Computed values

RPA+rSE@PBEsol//r2SCAN+rVV10 predicts that H$_{2}$S on 2×1-reconstructed Si$_{0.5}$Ge$_{0.5}$(100) with both atoms of each dimer capped by one H (undissociated, 0.82 molecules/nm²) (remark: not checked against measurements; one random arrangement of the alloy) has an electronic adsorption energy ΔE$_{ads}$, exothermic negative of -0.24 eV. DD-PBE0 + transition-state theory with r2SCAN prefactors predicts that an interstitial H2 molecule in amorphous In-Ga oxide (In:Ga = 1:2) (mean over sites beside voids) (remark: a learned potential made the glass; not checked against measurements) has a log10 of the lowest-barrier reaction rate (per second) from H$_{2}$ to metal-bound H and hydroxyl at 100 °C in charge state 0 of 3.2, a log10 of the lowest-barrier reaction rate (per second) from H$_{2}$ to metal-bound H and hydroxyl at 250 °C in charge state 0 of 5.8 and a log10 of the lowest-barrier reaction rate (per second) from H$_{2}$ to metal-bound H and hydroxyl at 400 °C in charge state 0 of 7.2. CCSD(T) with measured sublimation enthalpies gives the reaction RuF5(g) + 5/2 chd(g) → Ru(s) + 5/2 C6H6(g) + 5 HF(g) (chd: 1,3-cyclohexadiene) a Δ$_{r}$H(298 K) of -6.69 eV. DFT (r2SCAN) predicts that an In atom (bonded to 5 O; to 6 O without the defect; 2.06 Å from the defect) at an O vacancy (charge 0; the missing O was bonded to 3 In; nearest metals In at 1.7 Å, In at 2.1 Å, In at 2.4 Å, Ga at 2.9 Å and Ga at 3.5 Å) in amorphous InGaZnO$_{4}$ generated with a cooling rate of 3 K/ps (remark: such values missed their lab check, which had only other elements; a learned potential made the glass) has a quadrupole coupling constant C_Q of ¹¹⁵In of -110 MHz and a quadrupolar asymmetry parameter η$_{Q}$ of 0.74. DFT (r2SCAN) predicts that an In atom (neighbours O at 2.07, 2.12, 2.12, 2.18 and 2.18 Å; nearest metal Zn at 2.91 Å; 4.66 Å from the defect) at an O vacancy holding one H (charge 0; as H on metal; the missing O was bonded to 1 Ga and 3 Zn; nearest metals Zn at 1.8 Å, Ga at 1.8 Å, Zn at 2.9 Å, Zn at 3.4 Å and Zn at 3.4 Å) in amorphous indium gallium zinc oxide with an atomic ratio of In:Ga:Zn = 1:1:2 (remark: a learned potential made the glass; this form is never the stable one in HSE06) has an atomic s spin population ρ$_{s}$ in the PAW sphere of 0.002 electrons, a p spin population ρ$_{p}$ inside the atom's PAW sphere of 0.001 electrons and a d component of the site-projected spin magnetisation (PAW sphere) of 0.001 electrons. DFT (r2SCAN) predicts that Ta on Sn's site next to Zn on Sn's site in rutile SnO2 (space group P42/mnm) (charge -1, atom: Ta with 6 O at 1.88 to 2.10 Å, part of the defect) has a net Bader charge on Ta in the ground state of 2.95 e. rev-vdW-DF2 predicts that an ordered monolayer of the aminosilane C15H35NOSi (O-H* + R-SiMe2(NMe2) → O-SiMe2R* + HNMe2, R = 11-hydroxyundecyl) on low-cristobalite SiO$_{2}$(101) with single (non-geminal) silanols at an areal density of 4.9 nm⁻² (molecules packed at 2.45 per nm², 2 to a cell) (remark: this kind of calculation missed its lab check) has a film thickness from the topmost atom of the uncoated substrate to the topmost atom of the monolayer, ignoring hydrogen of 8.9 angstrom. ωB97X-D3(BJ) gives the gas-phase protolysis Ir(MeCp)(chd) + HI → Ir(chd)I + MeCpH (MeCpH: 1-methylcyclopentadiene, chd: 1,3-cyclohexadiene) a first reactant's reacting Ir–C bond length of 2.18 angstrom, a Mayer bond order (MBO) of the reactive Ir–C bond in the first reactant of 2.12, a q(Ir) (Hirshfeld, reactant 1) of 0.15 e, a d(H–I) of the reacting bond in the second reactant of 1.61 angstrom and a Mayer bond order (MBO) of the reactive H–I bond in the second reactant of 0.99.